First-principles data

| Formula | Symmetry | System | Theory | Remark | Result |
|---|---|---|---|---|---|
| Bi₂Ra₂O₇ | Imma | (110) surface plane, against: TiO2 | r2SCAN+rVV10 | - | semilocal ionisation energy 6.12 eV; semilocal electron affinity 5.71 eV |
| Mn₄AgSe₈ | F4̄3m | - | r2SCAN | - | volume 22.4 Å³ per atom |
| ZrHfN₂IBr | P2₁/m | - | r2SCAN | - | energy of formation -1.76 eV per atom |
| Nb₃TaN₄ | P6̄ | (112̄1) surface plane | r2SCAN | - | surface energy 2.59 J/m² |
| Ac₄O₉ | R3c | spin-restricted | HSE06 | - | energy of formation -2.49 eV per atom |
| WBeN₂ | R3m | (0001) surface plane | r2SCAN | may be polar | surface energy 2.37 J/m² |
| Pd₄Sr₃H₁₁ | Fmm2 | - | r2SCAN | - | bulk modulus 76 GPa |
| CuAlSi2P4 | I-4 | - | r2SCAN | - | density 3.04 g/cm³; energy above competing phases -9 meV/atom; cohesive energy 4.20 eV/atom |
| Ga₃₇Zn₁₇Nb₉Ti₉ | C2 | spin-restricted | r2SCAN | - | density 7.53 g/cm³; cohesive energy 3.53 eV/atom; states at Fermi level 0.235 per eV per atom |
| NbAlN₂ | P6₃/mmc | - | r2SCAN | - | net moment 0.00 μB per atom |
| Mo₃Li₂S₄ | P1 | - | r2SCAN | - | bulk modulus 74 GPa |
| W₂₄AsN₄₇ | P1 | (011̄) surface plane | r2SCAN | - | surface energy 1.42 J/m² |
| V₇B₈O₂₄ | R3̄ | - | r2SCAN+U | - | shear modulus 93 GPa; Young's modulus 232 GPa |
| Mg5PtV12O36 | C2/m | - | r2SCAN | - | energy of formation -2.54 eV per atom |
| SnMg₂SiP₄ | Pc | (100) surface plane | r2SCAN+rVV10 | - | surface energy 0.86 J/m² |
| Lu₂Si₂O₇ (lutetium pyrosilicate) | P4₃2₁2 | F interstitial (Fᵢ) | the study of a defect (r2SCAN, against HSE06's band edges) | - | defect's formation energy in mid-gap, under the growth that favours it 1.43 eV; mid-gap cost of interstitial F from its element -1.62 eV |
| Hf₃Si₂N₆ | R3̄m | (0001) surface plane | r2SCAN | - | surface energy 0.08 J/m² |
| MgAuScO3 | R-3m | - | r2SCAN | - | energy of formation -2.60 eV per atom |
| LiCsSe | P4/nmm | - | r2SCAN+rVV10 | - | energy of formation -1.41 eV per atom |
| Sn₅BiSe₆ | P2₁/m | (100) surface plane | rev-vdW-DF2 | - | work function 4.13 eV |
| Pr4MgNi | F-43m | - | r2SCAN | 4f moments left out | net moment 0.00 μB per atom |
| Zn₂Cd₂Te₃Se | C2 | neutral Zn vacancy (V_Zn), Zn-rich chemical potentials | r2SCAN+rVV10 | - | defect formation energy 2.76 eV |
| Re₄Mo₂V₃N₈ | Pmn2₁ | (010) surface plane | r2SCAN | - | surface energy 2.22 J/m² |
| CdHg₄Se₅ | I4̄m2 | - | r2SCAN+rVV10 | - | theoretical band gap 0.00 eV |